GeSnSi4N8 (space group Pm) was studied in DFT (PBE), where its ρ equals 4.144 g/cm3, its average nearest-neighbor distance equals 1.772 Å, its unit-cell parameter a equals 7.890 Å, its cell parameter along the b axis equals 3.038 Å, its cell length c equals 7.966 Å and its ∠(a, c) of the conventional cell equals 119.3 °.